DFT results

## GeSi2O6 in I-42m
r2SCAN meta-GGA results
heat of formation: -2.6 eV per atom

## Mn2PN3 in P31
r2SCAN+rVV10 results
heat of formation: -0.7 eV per atom

## Li2OsF5 in I422
r2SCAN meta-GGA results
heat of formation: -2.4 eV per atom

## LiBaP7 in P-1
r2SCAN meta-GGA results
heat of formation: -0.5 eV per atom

## TlPbBiF6 in P-6
r2SCAN meta-GGA results
heat of formation: -2.4 eV per atom

## Ba4Fe3CrO8 in P4/mmm
r2SCAN meta-GGA results
heat of formation: -2.2 eV per atom

## BiGeTaO6 in Pc
r2SCAN+rVV10 results
heat of formation: -2.2 eV per atom

## orthorhombic CuS in Cmcm
r2SCAN meta-GGA results
heat of formation: -0.3 eV per atom
experimental value: CuS (covellite, P63/mmc): formation enthalpy -53.1 kJ/mol (298.15 K)

## HfNb2Si in I-4
r2SCAN meta-GGA results
heat of formation: -0.5 eV per atom

## V3O5 in Cmcm
r2SCAN meta-GGA results
heat of formation: -2.7 eV per atom
experimental value: V3O5 (P2/c): formation enthalpy -2.5043 eV/atom (298 K)

## Li2EuBe2Si2 in R-3m
r2SCAN+rVV10 results
heat of formation: -0.3 eV per atom

## K2Si3S7 in P1
r2SCAN meta-GGA results
heat of formation: -1.0 eV per atom

## barium iodide in Fm-3m
r2SCAN+rVV10 results
heat of formation: -2.1 eV per atom
experimental value: BaI2 (Pnma): formation enthalpy -602 kJ/mol (298 K)

## Cu2HgS2 in C2/m
r2SCAN+rVV10 results
heat of formation: -0.2 eV per atom

## Ba6Zn5Ga5Si2 in P-6m2
r2SCAN meta-GGA results
heat of formation: -0.4 eV per atom

## U5Si4 in C2/m
r2SCAN meta-GGA results
heat of formation: -0.3 eV per atom

## CsClF2 in I4/mcm
r2SCAN+rVV10 results
heat of formation: -1.9 eV per atom

## Fe2TiGa in Fm-3m
DFT (PBE) results
heat of formation: -0.4 eV per atom

## CsBaP in P4/nmm
r2SCAN meta-GGA results
heat of formation: -0.9 eV per atom

## GdYb3O4F in R3m
r2SCAN meta-GGA results
heat of formation: -3.4 eV per atom

## Er2NiSb2 in R3m
r2SCAN meta-GGA results
heat of formation: -1.1 eV per atom

## CaHf2O2 in R-3m
r2SCAN meta-GGA results
heat of formation: -2.4 eV per atom

## Fe2NiIrPt in Cm
r2SCAN meta-GGA results
heat of formation: -0.1 eV per atom

## GdFeSi in P4/nmm
r2SCAN meta-GGA results
heat of formation: -0.5 eV per atom

## LiCa2CuPb5 in P4/mmm
DFT (PBE) results
heat of formation: -0.2 eV per atom

## SrCuN in Pmmm
r2SCAN meta-GGA results
heat of formation: -0.5 eV per atom

## Cs2KMoCl6 in Fm-3m
r2SCAN+U+rVV10 results
heat of formation: -2.0 eV per atom

## CsCrO2 in Pna21
r2SCAN+U results
heat of formation: -1.8 eV per atom

## ReCoOsIr7 in P4/nmm
r2SCAN meta-GGA results
heat of formation: 0.0 eV per atom

## Rb2GeI2Cl4 in I4/mmm
r2SCAN+rVV10 results
heat of formation: -1.4 eV per atom

## NaAuHfF6 in P-6
r2SCAN meta-GGA results
heat of formation: -3.0 eV per atom

## SrSn2As2 in R-3m
HSE06 hybrid DFT results
heat of formation: -0.6 eV per atom